Computed values

AgCu2SbTe4 in I-42m, (101) surface, ending in half a plane of Ag over Te by r²SCAN+rVV10 -> WF 4.72 eV
Sc₆As₂S (310) in C2/m, outermost layer As, subsurface Sc by r2SCAN -> WF 3.39 eV
Ca4Mg3Ag in P4/mmm, (100) surface, ending in 4 Ca over Mg3Ag by r2SCAN -> WF 2.94 eV
InVTiC (0001) in P3̄m1, outermost layer V, subsurface C by r2SCAN -> WF 4.71 eV
B2 AlOs (100), outermost layer Al, subsurface Os by r2SCAN -> WF 3.05 eV
Sn₂Mg₂Ba (001) in P4/nmm, outermost layer a half layer of Ba, subsurface Sn by r2SCAN -> WF 3.03 eV
MoP₂ (100) in Cmc2₁, outermost layer a half layer of MoP₂, subsurface MoP₂ by r2SCAN -> WF 4.11 eV
MnAu4 in I4/m, (101) surface, ending in Au over Au, Au and Au by r2SCAN -> WF 4.81 eV
C45H27EuO6 in P1, (001) surface, ending in H over H, H (out of HC), C, C, half a plane of H, C (out of HC) and C by r²SCAN+rVV10 -> WF 4.28 eV
Ti₇P₄ (201̄) in C2/m, outermost layer P, subsurface Ti by r2SCAN -> WF 3.60 eV
GaCoTh (112̄1) in P6̄2m, outermost layer 2 Co, subsurface 2 Th by r2SCAN -> WF 3.28 eV
SrAl2 in Imma, (110) surface, ending in Al over Sr by r2SCAN -> WF 2.87 eV